First-principles data

orthorhombic nickel monosilicide (Pnma), point defect Ni_i by r²SCAN (remark: not checked against measurements; the path runs obliquely to this direction) → migration volume (along a) 0.2 Å³, Vineyard attempt frequency (along a) 52 THz, magnitude of the saddle's imaginary frequency (along a) 2.8 THz
cubic Al2Ca (Fd-3m), point defect Al_i by r²SCAN (remark: not checked against measurements) → migration volume 1.2 Å³, Vineyard attempt frequency 1.8 THz, magnitude of the saddle's imaginary frequency 1.9 THz